DFT results

When a Ga atom (bonded to 4 O at 1.78 to 1.89 Å) in amorphous oxide of Ga and Zn in the atomic ratio 5:1 (defect-free, melt-quenched sample 5) is calculated with LAK on r²SCAN geometries (remark: such values missed their lab check; a learned potential made the glass), the quadrupole interaction constant C_Q of the ⁷¹Ga nucleus is -22.4 MHz. When a Ga atom (bonded to 4 O; 3.92 Å from the defect) at an O vacancy (charge +2; the missing O was bonded to 3 Ga; nearest metals Ga at 1.8 Å, Ga at 2.0 Å, Ga at 2.3 Å, Ga at 2.5 Å and Ga at 3.2 Å) in amorphous oxide of In and Ga in the atomic ratio 1:5 is calculated with LAK on r²SCAN geometries (remark: such values missed their lab check; a learned potential made the glass; includes a lasting rearrangement of the glass), the quadrupole interaction constant C_Q of the ⁷¹Ga nucleus is -18.9 MHz. When a Ga atom (bonded to 4 O at 1.82 to 1.94 Å) in amorphous oxide of Ga and Zn in the atomic ratio 2:1 (defect-free, melt-quenched sample 6) is calculated with r²SCAN with semicore states (remark: such values missed their lab check; a learned potential made the glass), the quadrupole interaction constant C_Q of the ⁷¹Ga nucleus is -23.6 MHz.